Computed values

[PBEsol] InGaAl2AsPSb2 [P1] (remark: doubtful: the gap is so narrow that the bands may be inverted): hole mass (harmonic mean over directions) = 0.127 m_e
[PBEsol] YHgO6I [P312]: electron effective mass = 0.43 m_e
[r2SCAN] RbCN [Pmmn, No. 59]: lowest optical phonon at the zone centre (negative if imaginary) = 36.66 cm⁻¹
[PBEsol] Li2InGaSe4 [I-4, No. 82]: electron effective mass = 0.22 m_e
[r2SCAN] HgZn7S6Te2 [P3m1, No. 156], +2% (0001) biaxial strain: lowest optical phonon at the zone centre (negative if imaginary) = 21.62 cm⁻¹, mean lattice thermal conductivity at 300 K = 3.024 W/(m K), lattice thermal conductivity across the c axis at 300 K = 3.713 W/(m K), mean lattice thermal conductivity at 300 K with a single isotope of each element = 3.096 W/(m K)
[PBEsol] GaNbO4 [C2/m, No. 12], +3% (010) biaxial strain: energy relative to the unstrained cell = 19.03 meV/atom, mean in-plane stress, positive in tension = 7.574 GPa
[MACE-MPA-0 (machine-learned potential)] YZr3N4 [Pm-3m, No. 221]: volume = 12.7 Å³/atom
[PET-OMat-S (machine-learned potential)] TaNiSb [P63/mmc]: bulk modulus = 159 GPa
[PET-MAD-S 1.6 (machine-learned potential)] KGa2F7 [Cmmm] (remark: doubtful: the cell is unstable against strain in DFT): shear modulus (Hill average) = 34.38 GPa, Young's modulus (Hill average) = 92.47 GPa, Poisson's ratio (Hill average) = 0.345, longitudinal speed of sound in a polycrystal = 5.831 km/s, transverse speed of sound in a polycrystal = 2.837 km/s, elastic Debye temperature = 413.2 K
[PET-MAD-S 1.6 (machine-learned potential)] Ba3Mg2Cu2P4 [P-3m1], on the lattice of Ba3Mg2Cu2As4 (remark: without LO-TO splitting): highest zone-center phonon = 318 cm-1
[optB88-vdW] PdPtGe2S4Se2 [Cm, No. 8] (remark: doubtful): electron effective mass = 0.44 m_e
[PET-OMat-S (machine-learned potential)] VPd2Zn [P4/mmm]: lowest optical phonon at the zone centre (negative if imaginary) = 102.0 cm⁻¹
[PBEsol] CaCo3SnGe [P-6m2, No. 187] (remark: without LO-TO splitting): highest zone-center phonon = 316 cm-1
[HSE06] CoRu7 [Fm-3m] (remark: without LO-TO splitting): highest zone-center phonon = 195 cm-1
[vdW-DF2] Al3GaN2As2 [Amm2, No. 38]: calculated band gap = 0.00 eV
[mBEEF] ScMn2Si2 [I4/mmm, No. 139]: density of states within about 0.2 eV of the Fermi level = 0.544 states/eV per atom, spin polarisation near the Fermi level = -27.59 %, largest spin moment on one atom = 2.447 μB